Computed values

Mo monomer on a monolayer of Pd strained pseudomorphically to Cu(100) by r2SCAN+rVV10 (remark: this method missed its lab check on metal adatoms; the adatom is metastable, as it's lower once it enters or rearranges the surface; the adatom is partly embedded, or the surface buckles under it; functionals disagree on its spin; the added element's arrangement is assumed) → adatom adsorption energy, E_ads = E(slab+atom) − E(slab) − E(atom) -3.408 eV
gaseous MoHCl4⁻, triplet, anion of: tetrachlorohydridomolybdenum by ωB97X-D3(BJ) → d(Mo–H) 1.670 Å, shortest Mo–Cl bond length (central atom to ligand) 2.276 Å, longest center-to-ligand Mo–Cl distance 2.377 Å, Cl-Mo-Cl bond angle (min.) 92 °, max. bond angle Cl-Mo-Cl 169 °, smallest angle subtended at molybdenum by its chlorine and hydrogen neighbours 85 °